DFT results

orthorhombic Sn3O2F2 (Pnma) by r2SCAN+rVV10 => average atomic basin volume of tin from Bader analysis 26.5 Å3, average atomic basin volume of oxygen from Bader analysis 13.0 Å3, average atomic basin volume of fluorine from Bader analysis 17.0 Å3
MnZn8 (I4/mmm) by r²SCAN => average atomic basin volume of manganese from Bader analysis 13.0 Å3, average atomic basin volume of zinc from Bader analysis 14.2 Å3
La3Al4 (Immm) by r²SCAN => average atomic basin volume of lanthanum from Bader analysis 27.4 Å3, average atomic basin volume of aluminum from Bader analysis 28.8 Å3
rhombohedral Ra4CaSe5 (R-3m) by r2SCAN+rVV10 => average atomic basin volume of radium from Bader analysis 32.7 Å3, average atomic basin volume of calcium from Bader analysis 15.5 Å3, average atomic basin volume of selenium from Bader analysis 43.7 Å3